DFT results

Within rev-vdW-DF2, cyclic C(CH)CHCHCHCH adsorbed on the Rh(100) surface is found to have a shortest bond from adsorbate C to surface Rh of 2.07 Å and a longest C-C bond length within the adsorbate of 1.49 Å.